| Crystal | Space group | Case | Method | Isotropic HFCC for ¹³C [MHz] | Dipolar part of the ¹³C hyperfine interaction, (A∥ − A_iso)/2 [MHz] | Integrated spin magnetization in the atom's Voronoi volume [electrons] |
|---|---|---|---|---|---|---|
| 4H-SiC | P63mc | O on C's site next to O on C's site, 4H polytype, charge -1, spin 1/2, on the hexagonal site of C and the hexagonal site of C, about C1 symmetry, nucleus: C with 4 Si at 1.87 to 1.94 Å, 1.94 Å from the atom with the most spin | PBEsol on HSE06 geometries | 25.3 | 4.67 | 0.050 |